First-principles data

Task: estimate the r2SCAN+D3(BJ) result for C2 Cl1 N1 O1 [P-1, No. 2].
Answer: lattice constant a 3.914 angstrom, lattice constant b 6.662 angstrom, cell length c 6.768 angstrom, mass per unit volume 1.764 g/cm³ and mean nearest-neighbor separation 1.288 angstrom

Q: What does hybrid DFT (HSE06) give for Li1 S3 Ta1 [Pnma, No. 62] (+3% biaxial strain in the (010) plane, other dimensions held)?
A: The calculated direct gap Eg,dir is 1.772 eV.

Task: estimate the DFT (r2SCAN) result for B1 Ga4 N1 P4 [R3m, No. 160].
Answer: mean atomic volume 17 Å^3/atom

Q: What does DFT (r2SCAN) give for Ge1 Nb1 Ni1 [Pnma, No. 62] (-2% biaxial strain in the (001) plane)?
A: The first-shell Nb bond distance (max.) is 3.569 angstrom and the (001) out-of-plane strain is 2.009 %.

Q: What does DFT (r2SCAN) give for Nb1 Ru1 Si1 [Pnma, No. 62]?
A: The mean density of states in a window of roughly ±0.4 eV centred on EF is 0.624 states/eV per atom.

Task: estimate the DFT (r2SCAN) result for MgZrPd2 [Cmmm] (+1.5% biaxial strain in the (100) plane).
Answer: mean density of states in a window of roughly ±0.2 eV centred on EF 0.630 states/eV per atom, strain energy 3.366 meV/atom and average in-plane stress (tensile positive) 1.918 GPa

Experimentally, Cr1 Li1 S2 (ordered NiAs type, P-3m1) at ambient pressure has a density of 3.26 g/cm³ (X-ray density, X-ray diffraction).
Q: What does DFT-PBEsol give for Cr1 Li1 S2 [C2/m, No. 12] (at 6 GPa)?
A: The lattice constant a is 5.679 angstrom, the lattice constant b is 3.373 angstrom, the cell length c is 5.767 angstrom, the mass per unit volume is 3.700 g/cm³ and the mean nearest-neighbor separation is 2.369 angstrom.

Q: What does r2SCAN+rVV10 give for SnPSe [Pnna] (-3% biaxial strain in the (001) plane)?
A: The harmonic mean of the directional hole effective masses is 0.586 mₑ, the strain energy is 13.38 meV/atom and the average in-plane stress (tensile positive) is -2.638 GPa.

Q: What does HSE06+D3(BJ) give for C2 I4 O2 Pt2 [C2/c, No. 15] (+1.6% biaxial strain in the (010) plane, other dimensions held)?
A: The calculated bandgap is 2.6 eV.

Q: What does hybrid DFT (HSE06) give for Cu2ZnO4 [Fd-3m]?
A: The net spin moment is 0.6 Bohr magnetons per atom.

Q: What does WC give for Au7 Cu1 Pd1 [P-31m, No. 162]?
A: The mean density of states in a window of roughly ±0.4 eV centred on EF is 0.359 states/eV per atom.

Task: estimate the DFT (r2SCAN) result for Fe4 Ni1 Pt4 [I4/mmm, No. 139] (at 8 GPa).
Answer: mean density of states in a window of roughly ±0.2 eV centred on EF 0.843 states/eV per atom, spin polarization ratio near the Fermi energy -63.40 % and maximum spin magnetic moment on a single atom 3.072 μB